Compound & Functional & Remark & Result \\
\hline
KSmS2(10-14) covered by NbRuSb(110) & r²SCAN+rVV10 & - & W_sep 0.96 J m-2; shortest interfacial contact distance 2.51 Å; interface dipole barrier 0.96 eV \\
GeSb2Te4(0001) covered by TiAl(101) & r²SCAN+rVV10 & this method failed a lab check: work of separation & W_sep 1.09 J m-2 \\
LaInO3(100) covered by YScO3(001) & r²SCAN+rVV10 & - & W_sep 2.78 J m-2; shortest interfacial contact distance 2.07 Å; interface dipole barrier -0.41 eV \\
Bi2OS2(001) covered by SrPd5(0001) & r²SCAN+rVV10 & this method failed a lab check: work of separation & W_sep 1.61 J m-2 \\
ZnSe(110) covered by RbDyO2(10-11) & r²SCAN+rVV10 & - & W_sep 0.77 J m-2; shortest interfacial contact distance 1.88 Å; interface dipole barrier -2.87 eV \\
Pm-3m TbHg(110) on I-4 Cu2ZnSnS4(100) & r²SCAN+rVV10 & this method failed a lab check: work of separation & W_sep 2.14 J m-2 \\
InGaO3(10-12) covered by InGaSb2(100) [zincblende (110)] & r²SCAN+rVV10 & - & W_sep 0.94 J m-2; shortest interfacial contact distance 1.88 Å; interface dipole barrier -1.06 eV \\
Al(111) covered by CuAl2(110) & r²SCAN+rVV10 & - & W_sep 2.03 J m-2; shortest interfacial contact distance 2.66 Å; Φ(CuAl2) − Φ(Al) 0.36 eV \\
TiO2(112) [I41/amd] covered by Er(10-10) & r²SCAN+rVV10 & this method failed a lab check: work of separation & W_sep 2.68 J m-2 \\
Ba2ZrO4(110) covered by GdTaO4(001) & r²SCAN+rVV10 & - & W_sep 1.58 J m-2; shortest interfacial contact distance 2.04 Å; interface dipole barrier 1.39 eV \\
Nb(110) on HfSiO4(101) (zircon structure) & r²SCAN+rVV10 & this method failed its lab check & W_sep 1.79 J m-2; work of adhesion W_ad (at most 2γ_metal) 1.79 J m-2; θ_c 106 degrees \\
tetragonal PbTiO3(100) covered by NbSb2(001) & r²SCAN+rVV10 & this method failed a lab check: work of separation & W_sep 1.80 J m-2 \\